When a rhombohedral ordered SnSe0.5Te0.5(11-20) slab (space group R-3m, rhombohedral) (8.8 Å thick) is calculated with DFT-LDA, the ionization energy is 4.90 eV.
When a trigonal ordered Ga0.5Al0.5As(11-20) slab (space group P3m1, trigonal) (12.0 Å thick) is calculated with r2SCAN+D4, the ionization energy is 5.46 eV.
When the (110) surface of MgZnO2 (space group P4/mmm) (10.6 Å film) is calculated with HSE06@PBE, the ionization energy is 5.86 eV.
We ran HSE06+D3(BJ) on a trigonal ordered InP0.5Sb0.5(11-20) slab (space group P3m1, trigonal) (4.4 Å thick) and found that its ionization energy is 5.66 eV.
We ran r2SCAN meta-GGA on a tetragonal CrNbO4(100) slab (space group I-4m2, tetragonal) (3.9 Å thick) and found that its ionization energy is 5.87 eV.
We ran HSE06 hybrid DFT on a trigonal ordered Sn0.25Si0.75(11-20) slab (space group P3m1, trigonal) (12.2 Å film with H-terminated surfaces) and found that its ionization energy is 4.76 eV.
We ran PBEsol+D3(BJ) on a sheet of monoclinic BiSb3Te6 (space group Pm, monoclinic) (N = 2 layers) and found that its ionization energy is 4.80 eV.
When a trigonal ordered AlP0.5Sb0.5(11-20) slab (space group P3m1, trigonal) (10.2 Å thick) is calculated with DFT (PBEsol), the ionization energy is 4.96 eV.